Simulation summary

| Crystal | Symmetry | Functional | Result |
|---|---|---|---|
| CeMgInBr6 | P-31c | r2SCAN+U | average atomic basin volume of cerium from Bader analysis 21.2 Å^3; average atomic basin volume of magnesium from Bader analysis 6.1 Å^3; average atomic basin volume of indium from Bader analysis 33.3 Å^3; average atomic basin volume of bromine from Bader analysis 42.3 Å^3 |
| Pd6InSb | P4/mmm | r2SCAN | unscreened intraband plasma energy 2.55 eV; lowest bare plasma energy over all polarisations 2.46 eV; plasmonic quality factor −ε1/ε2 at 633 nm 0.28; fraction of incident sunlight absorbed by an opaque specimen 35 %; visible transmittance T_vis at a film thickness of 10 nm 16 %; spectral width of the indefinite-permittivity range 0.00 eV |
| FrRu2O8 | R-3m | r2SCAN | average interband ε₂ between 800 and 2500 nm 0.00 |
| RbKTl2I8 | I-4 | r2SCAN+rVV10 | number of 4p electrons per rubidium atom in filled states 6.0; barycentre of the filled part of the Rb 4p band referenced to the valence band edge Ev -9.82 eV; number of 3p electrons per potassium atom in filled states 6.0; barycentre of the filled part of the K 3p band referenced to the valence band edge Ev -12.91 eV; number of 6s electrons per thallium atom in filled states 1.3; barycentre of the filled part of the Tl 6s band referenced to the valence band edge Ev -6.04 eV |
| alpha-Zr2N2S | - | r2SCAN | shear modulus 85.0 GPa; Young's modulus 218 GPa; transverse contraction ratio 0.28; crystal density 5.52 g/cc; bulk modulus (K) 168 GPa; elastic anisotropy index Aᵁ 0.36 |
| CsAgPaTe3 | P2_1/m | r2SCAN+rVV10 | magnetic moment 0.00 Bohr magnetons per atom |
| NaTlWCl6 | P-31c | r2SCAN+U+rVV10 | splitting between the top valence band and the next same-spin band 0.10 eV |
| SrHf2S4 | Cmcm | r2SCAN | strontium electric field gradient (Vzz) 4.89 ×10²¹ V/m²; EFG asymmetry (Sr) 0.30; Sr quadrupolar coupling magnitude 36.1 MHz; highest zero-field quadrupole resonance frequency of the Sr nuclei 5.97 MHz; hafnium electric field gradient (Vzz) -8.04 ×10²¹ V/m²; EFG asymmetry (Hf) 0.78 |
| CrFe4Pt | F-43m | r2SCAN | d ln M/d ln V 0.71; bulk modulus (K) 162 GPa |
| MnRuIrSn | F-43m | r2SCAN | orbital-resolved DOS at EF for Mn 3d (eV⁻¹ per Mn atom) 0.31; orbital-resolved DOS at EF for Ru 4d (eV⁻¹ per Ru atom) 0.83; orbital-resolved DOS at EF for Ir 5d (eV⁻¹ per Ir atom) 0.49; orbital-resolved DOS at EF for Sn 5s (eV⁻¹ per Sn atom) 0.014; orbital-resolved DOS at EF for Sn 5p (eV⁻¹ per Sn atom) 0.10 |
| LaYRh2Ge4 | Immm | r2SCAN | average volume per atom 19.6 Å³/atom |
| K2LiBS3 | C2 | r2SCAN | DOS effective mass md* of the conduction band 5.2 m_e; 300 K effective density of conduction-band states NC 3e+20 cm^-3; energy of the next conduction band above the lowest one 0.20 eV; effective mass of holes 3.6 m_e; hole DOS mass mdh 5.1 m_e; hole effective density of states (Nv) at 300 K 2.9e+20 cm^-3 |
| AlAsS4 | I222 | r2SCAN+rVV10 | DOS effective mass md* of the conduction band 1.0 m_e; 300 K effective density of conduction-band states NC 2.6e+19 cm^-3; energy of the next conduction band above the lowest one 1.97 eV; effective mass of holes 2.0 m_e; hole DOS mass mdh 3.1 m_e; hole effective density of states (Nv) at 300 K 1.4e+20 cm^-3 |
| RbAcVS4 | P2_1/m | r2SCAN+rVV10 | paramagnetic Curie temperature θp 8.7 K |
| Cr2Te4O11 | P2_1/c | r2SCAN+U | DOS effective mass md* of the conduction band 9.8 m_e; 300 K effective density of conduction-band states NC 7.7e+20 cm^-3; energy of the next same-spin conduction band above the lowest conduction band 0.00 eV; effective mass of holes 10 m_e; hole DOS mass mdh 11 m_e; hole effective density of states (Nv) at 300 K 8.6e+20 cm^-3 |
| Sc2MnGeSi | C2/m | r2SCAN | compression modulus 98 GPa |
| Bi2O2(SO3) | P1 | HSE06 | calculated Eg 3.22 eV |
| Sr3Pt5Al6 | Pmmn | r2SCAN | average atomic basin volume of strontium from Bader analysis 18.3 Å^3; average atomic basin volume of platinum from Bader analysis 35.9 Å^3; average atomic basin volume of aluminum from Bader analysis 9.1 Å^3 |
| NdBO3 | P-1 | r2SCAN | DOS effective mass md* of the conduction band 5.7 m_e; 300 K effective density of conduction-band states NC 3.4e+20 cm^-3; energy of the next conduction band above the lowest one 0.12 eV; effective mass of holes 2.8 m_e; hole DOS mass mdh 3.3 m_e; hole effective density of states (Nv) at 300 K 1.5e+20 cm^-3 |
| ScTaNi4Al2 | P4/mmm | r2SCAN | wavelength of the reflectance dip 670 nm; R_min at the reflectivity dip 37 % |
| K3MgV2F9 | P-3m1 | HSE06 | calculated Eg 3.95 eV |
| AlCrW2O8 | P2/c | r2SCAN+U | average volume per atom 10.3 Å³/atom |
| hafnium diarsenide | Pnma | r2SCAN | elastic constant C11 217 GPa; elastic constant C12 84.9 GPa; elastic constant C13 65.1 GPa; elastic constant C22 206 GPa; elastic constant C23 65.2 GPa; elastic constant C33 241 GPa |
| Li7NpS6 | R3 | r2SCAN | average volume per atom 18.5 Å³/atom |